## lutetium scandium oxide [Pnma], (001) slab, film thickness 10.6 Å
r2SCAN+rVV10 results
theoretical E_gap: 3.9 eV

## FeMn4Ti5 [P4/mmm]
WC results
average DOS within approximately ±0.2 eV of the Fermi level: 0.933 states/eV per atom
spin polarization near the Fermi level: -67.21 %
largest on-site spin moment: 1.121 μB

## Zn2MnN3 [Cmc21], (100) slab, film thickness 4.7 Å
r2SCAN+rVV10 results
remark: not the ground state
largest on-site spin moment: 1.727 μB

## C [R-3m], S substituting for C (site 1 of 2), 6.25% S
rVV10 results
theoretical E_LUMO − E_HOMO: 0.000 eV